Calculated properties

formula	symmetry	system	method	shortest I–I distance [angstrom]	shortest I–W distance [angstrom]	shortest W–W distance [angstrom]
W	Im-3m	randomly placed I atoms on W sites, 3.0 per 100 lattice sites	DFT-PBEsol	3.02	2.63	2.63